tetragonal Y2LuCrO in P4/mmm, at 15 gigapascals | r²SCAN+rVV10 | V/N: 18 Å³/atom
monoclinic AgCdInS3 in Cm | SCAN+rVV10 | V/N: 24 Å³/atom